{"formula": "CrMn₂Fe intermetallic", "sg": "Fm-3m", "xc": "DFT-r2SCAN", "remark": "doubtful", "E_f [eV atom⁻¹]": 0.03}
{"formula": "In₂AlPN₄", "sg": "Pm", "xc": "PET-MAD-S 1.6 (machine-learned potential)", "E_f [eV atom⁻¹]": -0.48}
{"formula": "barium calcium tin oxide Ba₃CaSn₂O₈", "sg": "P-3m1", "xc": "MACE-MPA-0 (machine-learned potential)", "E_f [eV atom⁻¹]": -2.39}
{"formula": "AgIn₅ intermetallic", "sg": "I4/mcm", "xc": "r2SCAN+D3(BJ)", "E_f [eV atom⁻¹]": 0.00}
{"formula": "C15 PuPt₂", "xc": "DFT-r2SCAN", "E_f [eV atom⁻¹]": -1.01, "experiment": "formation enthalpy = -190 kJ/mol (298 K, Knudsen effusion mass spectrometry)"}
{"formula": "AlYAu₂ intermetallic", "sg": "Fm-3m", "xc": "OFR2", "E_f [eV atom⁻¹]": -0.72}
{"formula": "Ga₃AlN₂As₂", "sg": "Pm", "xc": "DFT-HSE06", "remark": "doubtful: it includes the strain energy of another functional's geometry", "E_f [eV atom⁻¹]": -0.38}
{"formula": "sodium titanium oxide NaTi₂O₄", "sg": "Imm2", "xc": "SevenNet-l3i5 (machine-learned potential)", "E_f [eV atom⁻¹]": -2.69}
{"formula": "cobalt gallium sulfide Co₂Ga₂S₅", "sg": "P6₃/mmc", "xc": "r2SCAN+rVV10", "E_f [eV atom⁻¹]": -0.69}
{"formula": "rubidium tantalum fluoride RbTaF₆", "sg": "R-3m", "xc": "DFT-PBEsol", "E_f [eV atom⁻¹]": -3.21}
{"formula": "potassium tantalum niobium oxide K₄Ta₃NbO₁₂", "sg": "Im-3m", "xc": "DFT-HSE06", "E_f [eV atom⁻¹]": -2.74}
{"formula": "Ge4SSe3", "sg": "P4/mmm", "xc": "DFT-r2SCAN", "remark": "doubtful: it includes the strain energy of another functional's geometry", "E_f [eV atom⁻¹]": -0.13}
{"formula": "titanium gold mercury carbide Ti₄AuHgC₂", "sg": "P-6m2", "xc": "MS-B86bl", "E_f [eV atom⁻¹]": -0.69}
{"formula": "MgZrGa₆ intermetallic", "sg": "Cm", "xc": "PET-OMAD-S (machine-learned potential)", "E_f [eV atom⁻¹]": -0.30}
{"formula": "Cu6TiWSe8", "sg": "F-43m", "xc": "BEEF-vdW", "remark": "doubtful: it includes the strain energy of another functional's geometry", "E_f [eV atom⁻¹]": -0.39}
{"formula": "In5GaP5Sb", "sg": "Pmm2", "xc": "DFT-r2SCAN", "E_f [eV atom⁻¹]": -0.32}
{"formula": "Ba₂MnZn₂As₂O₂", "sg": "I4/mmm", "case": "moments aligned ferromagnetically", "xc": "WC", "remark": "doubtful: it includes the strain energy of another functional's geometry", "E_f [eV atom⁻¹]": -1.45}
{"formula": "magnesium tantalum sulfide Mg₂TaS₃", "sg": "P-3m1", "xc": "DFT (LDA)", "E_f [eV atom⁻¹]": -1.23}
{"formula": "Ni₆Ag₂Sn₄BiSb", "sg": "P1", "xc": "PET-OMat-S (machine-learned potential)", "E_f [eV atom⁻¹]": -0.11}
{"formula": "V₁₁Ni intermetallic", "sg": "Immm", "xc": "DFT-HSE06", "remark": "doubtful: it includes the strain energy of another functional's geometry", "E_f [eV atom⁻¹]": -0.05}
{"formula": "hafnium tin selenide HfSn₂Se₆", "sg": "C2/m", "xc": "rev-vdW-DF2", "E_f [eV atom⁻¹]": -0.63}
{"formula": "Co2InAg3Cu4", "sg": "Amm2", "xc": "DFT-PBEsol", "E_f [eV atom⁻¹]": 0.15}
{"formula": "MgLaZn₂In intermetallic", "sg": "F222", "case": "F222 site ordering", "xc": "DFT-r2SCAN", "remark": "doubtful: it includes the strain energy of another functional's geometry", "E_f [eV atom⁻¹]": -0.42}
{"formula": "BaTiO3", "sg": "I4/m", "xc": "TPSS", "remark": "doubtful: it includes the strain energy of another functional's geometry", "E_f [eV atom⁻¹]": -3.01, "experiment": "BaTiO3 (P4mm): formation enthalpy = -1659.8 kJ/mol (298 K)"}
{"formula": "MnAg₃ intermetallic", "sg": "Pm-3m", "xc": "DFT-PBEsol", "remark": "not the ground state", "E_f [eV atom⁻¹]": 0.24}
{"formula": "potassium zirconium tantalum oxide K₂ZrTaO₆", "sg": "Fm-3m", "xc": "SevenNet-l3i5 (machine-learned potential)", "E_f [eV atom⁻¹]": -2.55}
{"formula": "W₄S₆TeSe", "sg": "Pm", "xc": "rev-vdW-DF2", "E_f [eV atom⁻¹]": -0.77}
{"formula": "niobium tungsten rhenium sulfide Nb₂WReS₈", "sg": "Pmm2", "xc": "DFT (LDA)", "remark": "doubtful: it includes the strain energy of another functional's geometry", "E_f [eV atom⁻¹]": -0.97}
{"formula": "Pt2PbGe2", "sg": "P63/mmc", "xc": "BEEF-vdW", "E_f [eV atom⁻¹]": -0.28}
{"formula": "InGeBi", "sg": "Cm", "xc": "DFT-PBEsol", "E_f [eV atom⁻¹]": 0.12}
{"formula": "AuPS₂", "sg": "Pm", "xc": "RPA@r2SCAN", "E_f [eV atom⁻¹]": -0.18}
{"formula": "CeAu₄ZnGa intermetallic", "sg": "P4₂/mmc", "xc": "DFT (LDA)", "remark": "doubtful: it includes the strain energy of another functional's geometry", "E_f [eV atom⁻¹]": -0.45}